1. CaScCu2Ga2 (P-3m1, trigonal), (11-20) surface plane, film 4.3 angstroms in thickness: r2SCAN meta-GGA workfunction 3.72 eV
2. Sc2NO (C2/c, monoclinic), (001) surface plane, film 8.9 angstroms in thickness: HSE06 hybrid DFT workfunction 1.67 eV
3. BaCaZn (P4/nmm, tetragonal), (110) surface plane, film 8.1 angstroms in thickness: HSE06 hybrid DFT workfunction 2.60 eV
4. MgLaSn (I4/mmm, tetragonal), (100) surface plane, film 6.8 angstroms in thickness: HSE06 hybrid DFT workfunction 3.24 eV
5. Ni2Cu7 (P-31m, trigonal), (10-10) surface plane, film 7.5 angstroms in thickness: r2SCAN+rVV10 workfunction 4.39 eV
6. Zr3Fe (Cmcm, orthorhombic), (100) surface plane, film 8.1 angstroms in thickness: HSEsol (remark: doubtful: the run may have ended in a false, metastable or unconverged electronic or spin state) workfunction 3.22 eV
7. HfRhNiSn (F-43m), (110) surface, 9.0 Å film: HSE06 hybrid DFT workfunction 4.11 eV
8. Sc3PtZn3Si2 (P-62m, hexagonal), (10-10) surface plane, film 11.3 angstroms in thickness: HSE12s workfunction 3.33 eV
9. Ni2B (Pnma, orthorhombic), (001) surface plane, film 9.3 angstroms in thickness: HSE06 hybrid DFT workfunction 4.86 eV
10. Ag4Al3 (R-3m, rhombohedral), (11-20) surface plane, film 4.3 angstroms in thickness: SCAN+rVV10 workfunction 4.41 eV
11. La2Pt3NiIn2 (P3m1, trigonal), (11-20) surface plane, film 4.6 angstroms in thickness: HSE06 hybrid DFT workfunction 3.24 eV
12. SnGeSe4, Sb substituting for Sn in a sheet, 1 in 4: HSE06 hybrid DFT (remark: doubtful) workfunction 5.55 eV